{"compound": "rhombohedral MoF3", "space_group": "R-3c, #167", "method": "r2SCAN+U and HSE06", "frequency of the most intense IR-active phonon [1/cm]": 478, "integrated IR intensity (strongest peak) [km/mol]": 809, "ΣI_IR [km/mol]": 1429, "highest polar LO phonon frequency [1/cm]": 633}
{"compound": "scheelite-type SrMoO4", "space_group": "I41/a", "method": "r²SCAN", "frequency of the most intense IR-active phonon [1/cm]": 811, "integrated IR intensity (strongest peak) [km/mol]": 2078, "ΣI_IR [km/mol]": 3922, "highest polar LO phonon frequency [1/cm]": 917}